Computed values

formula & case & functional & nearest-neighbour Ti–Si distance, charge state -1 [Å] & off-centre displacement of the Ti atom at charge -1 [Å] \\
\hline
Si & $\mathrm{Ti_{Si}}$ defect & hybrid DFT (HSE06) & 2.44 & 0.20 \\